DFT results

Task: estimate the r²SCAN+rVV10 result for the N_O defect at the (11-20) 180° domain wall in R3c LiNbO3 (Y wall, defect charged -1, at (0.25, 0.625, 0.875) of the rhombohedral cell of the unpolarized parent, 82 Å² of wall for each defect).
Answer: shortest N bond length at the most stable site at the domain wall 1.87 Å, QB(N), lowest-energy site at the wall -1.41 e, shortest bond length of N in the energetically favored domain 1.85 Å and net atomic charge of N from Bader analysis, preferred domain -1.47 e